DFT results

TiSiO4(100) slab (P-421m), 10.9 Å thick film
functional: optB86b-vdW+U
remark: doubtful: it includes the strain energy of another functional's geometry
E_surf: 1.2 J/m²

Cd2ZnWO6 (P21/c), (010) surface, 11.0 Å film
functional: HSE
calculated direct band gap: 3.804 eV

SrSn2Te3 (P-3m1)
functional: HSE
calculated electronic band gap: 1.1 eV

HfTi2Al4 (I4/mmm), (101) surface, 4.1 Å film
functional: HISS
remark: doubtful: it includes the strain energy of another functional's geometry
E_surf: 2.0 J/m²